| Compound | Symmetry | Method | Density [g cm⁻³] | Decomposition energy (negative if stable) [meV atom⁻¹] | Cohesive energy of the solid [eV per atom] |
|---|---|---|---|---|---|
| Ca2LaMg2Ge2O8(AsO4) | I41/acd, tetragonal | DFT (r2SCAN) | 4.63 | 1 | 5.47 |